Simulation summary

Formula  Space group  Case  Theory  Remark  Formation energy [eV]
W3MoS4Se2Te2  P3m1  neutral Mo-on-Se antisite (site 2 of 2), 36-atom cell, from the pure elements  DFT-PBEsol  doubtful: it includes the strain energy of another functional's geometry  4.96
Pt₅Se₈Te₂  P3m1, no. 156  point defect v_Pt (q = 0) (site 1 of 5), pure-element reservoirs, 45-atom supercell  HSE06+D3(BJ)  doubtful: it includes the strain energy of another functional's geometry  3.85
Ta₂HfSi₂  P4/mbm, no. 127  point defect Si_Hf (q = 0), pure-element reservoirs, 40-atom supercell  DFT-PBEsol  -  2.80
Au12CuIn3  P4/mmm  neutral In vacancy (site 2 of 2), 32-atom cell, from the pure elements  DFT-PBEsol  -  0.89
Bi₅S₇  C2/m, no. 12  point defect v_S (q = 0) (site 2 of 4), S-rich environment, 36 atoms per supercell  BEEF-vdW  doubtful: it includes the strain energy of another functional's geometry  0.66
In2BAs3  P3m1  neutral B vacancy (site 2 of 2), 48-atom cell, from the pure elements  PET-OMat-S (machine-learned potential)  -  -0.96
Mo2Si  I4/mcm  neutral Si vacancy, 24-atom cell, Si-rich  DFT-HSE06  doubtful: it includes the strain energy of another functional's geometry  2.89
AuSc₄Se₃  P2/c, no. 13  point defect Se_Sc (q = 0) (next to 1 Au and 5 Se), pure-element reservoirs, 32-atom supercell  DFT-PBEsol  -  1.82
Ti₂LaKO₆  C2/m, no. 12  point defect v_O (q = 0) (4-fold site), pure-element reservoirs, 30-atom supercell  DFT-r2SCAN  -  6.12
TiWB2  Amm2  neutral B vacancy (site 1 of 2), 28-atom cell, from the pure elements  DFT-HSE06  doubtful: it includes the strain energy of another functional's geometry  3.20
CuPdSr₂As₂  P6̄m2, no. 187  point defect Pd_Cu (q = 0), pure-element reservoirs, 24-atom supercell  PET-MAD-S 1.6 (machine-learned potential)  -  -0.33
tin dibromide (SnBr₂)  Pnma, no. 62  point defect v_Br (q = 0) (2-fold site), Sn-rich environment, 24 atoms per supercell  MACE-MPA-0 (machine-learned potential)  doubtful: it includes the strain energy of another functional's geometry  0.89
Co₄RhNb  F4̄3m, no. 216  point defect v_Co (q = 0), pure-element reservoirs, 24-atom supercell  DFT-HSE06  doubtful: it includes the strain energy of another functional's geometry  0.40
ZnSc₂O₄  R3m, no. 160  point defect v_Sc (q = 0) (6-fold site), pure-element reservoirs, 28-atom supercell  DFT (LDA)  doubtful: it includes the strain energy of another functional's geometry  14.04
Sn₂Si₆C₅Ge₃  Pm, no. 6  point defect Ge_Sn (q = 0) (next to 3 C and 1 Ge), pure-element reservoirs, 32-atom supercell  mBEEF  doubtful: it includes the strain energy of another functional's geometry  -0.47
Ti₂Zr₃Hf₃N₈  Cm, no. 8  point defect v_Ti (q = 0) (site 2 of 2), pure-element reservoirs, 48-atom supercell  DFT-PBEsol  -  2.91
cupric selenate (CuSeO₄)  C2/c, no. 15  point defect v_Cu (q = 0), pure-element reservoirs, 36-atom supercell  DFT-PBEsol  -  2.83
Nb₂Ti₂SrO₆  P4/mmm, no. 123  point defect Ti_Nb (q = 0), pure-element reservoirs, 44-atom supercell  DFT-PBEsol  -  -0.89
GaScY₆N₈  P2/m, no. 10  point defect Nᵢ (q = 0), pure-element reservoirs, 32-atom supercell  DFT (LDA)  doubtful: it includes the strain energy of another functional's geometry  0.49
Bi₂AgRuO₆  R3, no. 146  point defect Cuᵢ (q = 0), pure-element reservoirs, 30-atom supercell  DFT-PBEsol  doubtful  0.79
In₂RhMg  Cmcm, no. 63  point defect Nᵢ (q = 0), pure-element reservoirs, 24-atom supercell  BEEF-vdW  doubtful: it includes the strain energy of another functional's geometry  1.13
Ag₇MgBa₂  P4̄m2, no. 115  point defect Mg_Ba (q = 0), pure-element reservoirs, 30-atom supercell  r2SCAN+SOC  doubtful: it includes the strain energy of another functional's geometry  1.79
FeCaB  P4/nmm, no. 129  point defect Bᵢ (q = 0), pure-element reservoirs, 24-atom supercell  DFT-HSE06  doubtful: it includes the strain energy of another functional's geometry  0.52
SnIn₆Ag₁₂  R3̄, no. 148  point defect In_Ag (q = 0) (10-fold site), pure-element reservoirs, 38-atom supercell  DFT-r2SCAN  -  -0.13
Zn3STe2  P63mc  neutral H interstitial, 36-atom cell, from the pure elements  DFT-PBEsol  -  1.34
TiSi4C5  Cm  neutral Si vacancy (site 4 of 4), 30-atom cell, from the pure elements  DFT-PBEsol  doubtful  7.96
SrCu3O4  P4/mmm  neutral Sr vacancy, 32-atom cell, from the pure elements  MACE-MPA-0 (machine-learned potential)  -  5.52
CdSnGeO5  C2/c  neutral Sn vacancy, 32-atom cell, from the pure elements  BEEF-vdW  doubtful: it includes the strain energy of another functional's geometry  10.65
AgYLa₂  C2/m, no. 12  point defect v_Ag (q = 0), pure-element reservoirs, 32-atom supercell  DFT-HSE06  doubtful: it includes the strain energy of another functional's geometry  1.19
Zn₅Au₇La  C2, no. 5  point defect Oᵢ (q = 0), pure-element reservoirs, 26-atom supercell  DFT-HSE06  doubtful: it includes the strain energy of another functional's geometry  -1.40
Ti₅WC₄Si₂  P3m1, no. 156  point defect v_Si (q = 0) (next to 3 Ti and 3 W), pure-element reservoirs, 48-atom supercell  DFT-r2SCAN  doubtful  1.79
MgTaPd6  P4/mmm  neutral Pd vacancy (next to 4 Mg and 8 Pd), 32-atom cell, from the pure elements  PET-OMat-S (machine-learned potential)  -  1.77